Simulation summary

According to r2SCAN+D3(BJ)+SOC, the (100) surface of PtCu3 (space group I4/mmm) (3.7 Å film) (remark: doubtful: it includes the strain energy of another functional's geometry) has a surface energy of 2.35 J/m².
At the r2SCAN+D3(BJ) level, BaCu2P2(100) (space group #129) (4.2 Å slab) shows a density of states within about 0.2 eV of the Fermi level of 0.386 states/eV per atom.
According to HSE06 hybrid DFT, a neutral indium monovacancy (VIn) (next to 3 N) in ordered In1.5Ga1.5N2As (space group #8) (36-atom simulation cell, with respect to the elemental phases) (remark: doubtful: it includes the strain energy of another functional's geometry) has a formation energy of 3.43 eV.
According to RS-DDH, P substituting for N (next to 4 Ti) in ZrTi2N2O3 (space group C2/m) (1 in 12) has a theoretical widest gap near the Fermi level of 2.524 eV and a theoretical gap between filled and empty levels of 2.524 eV.
According to r2SCAN meta-GGA, nitrogen replacing oxygen (NO) (4-fold site) in ordered Zr0.75Ti0.25O2 (space group #215) (3.12% N doping) has a lattice constant a of 5.083 Å, a mean distance from the doped site to its nearest neighbour of 1.881 Å and a change in volume per atom of 0.347 %.
At the r2SCAN+SOC level, BaTiPt (space group #129) (remark: doubtful: it includes the strain energy of another functional's geometry) shows a formation energy of -0.66 eV per atom.
At the PET-OMat-S+D3(BJ) (machine-learned potential) level, InGaAl2P2As2 (space group Cm) shows a formation energy of -0.35 eV per atom.
At the HSE06 hybrid DFT level, a neutral gallium monovacancy (VGa) (site 2 of 3) in Ga3Al2N2P3 (space group #8) (30-atom simulation cell, with respect to the elemental phases) (remark: doubtful: it includes the strain energy of another functional's geometry) shows a formation energy of 5.24 eV.
At the HSE06 hybrid DFT level, a (010) slab of yttrium zirconate (Y2Zr2O7) (space group #12) (14.1 Å slab) shows a theoretical band gap of 5.13 eV.
At the HSE12s level, YMoO3(100) (space group #62) (11.8 Å slab) (remark: not the ground state) shows a largest spin moment on one atom of 1.945 μB.
According to HSE06 hybrid DFT, manganese replacing copper (MnCu) in Mg6LaCu2 (space group #123) (12.5% Mn doping) has a net spin moment of the cell of 3.923 μB and a largest spin moment on one atom of 4.335 μB.
At the r2SCAN meta-GGA level, Ca4FeO5(100) (space group #87) (14.7 Å slab) shows a largest spin moment on one atom of 3.503 μB.
According to r2SCAN meta-GGA, a neutral O interstitial in Fr2NaFeCl6 (space group Fm-3m) (30-atom cell, from the pure elements) has a formation energy of 2.77 eV.
At the SevenNet-l3i5 (machine-learned potential) level, TbZn3 (space group #62) shows a volume of 18.7 Å³ per atom.
At the MS-PBEl level, the (010) surface of Ti3Nb (space group Amm2) (9.5 Å film) shows a work function of 3.18 eV.
According to r2SCAN meta-GGA, the (10-10) surface of NiAs-type NbS (space group P63/mmc) (16.9 Å film) has a work function of 4.06 eV.
At the DFT-LDA level, a neutral Y interstitial in YScN2 (space group C2/m) (32-atom cell, from the pure elements) (remark: doubtful: it includes the strain energy of another functional's geometry) shows a formation energy of 5.74 eV.
At the HSE06 hybrid DFT level, MnRh5In4(110) (space group #123) (8.9 Å slab) shows a theoretical band gap of 0.00 eV.
According to HSE06 hybrid DFT, TiFePd4 (space group Cmmm) has a density of states within about 0.4 eV of the Fermi level of 0.398 states/eV per atom, a spin polarisation near the Fermi level of -31.26 % and a largest spin moment on one atom of 3.457 μB.
At the r2SCAN meta-GGA level, LuWO4(010) (space group #13) (16.4 Å slab) shows a mean distance to the nearest neighbour of 1.941 Å, a distance between the film's outermost nuclei of 15.55 Å and a shortest distance between two atoms of 1.809 Å.
According to MS0, W2Al5(100) (space group #127) (4.6 Å slab) (remark: doubtful: it includes the strain energy of another functional's geometry) has a surface energy of 2.03 J/m².
According to r2SCAN+rVV10, RhNi4Al5(110) (space group #123) (6.1 Å slab) has a density of states within about 0.2 eV of the Fermi level of 0.485 states/eV per atom.
According to DFT (PBEsol), V substituting for Mn in MnGaGe (space group P4/nmm) (1 in 8) has a density of states within about 0.4 eV of the Fermi level of 0.493 states/eV per atom, a spin polarisation near the Fermi level of -10.26 %, a net spin moment of the cell of 15.26 μB and a largest spin moment on one atom of 2.135 μB.
At the r2SCAN+D4 level, Bi substituting for Se in Ba2Ag2SeTeF2 (space group P4mm) (1 in 4) (remark: doubtful) shows a net spin moment of the cell of 0.333 μB and a largest spin moment on one atom of 0.080 μB.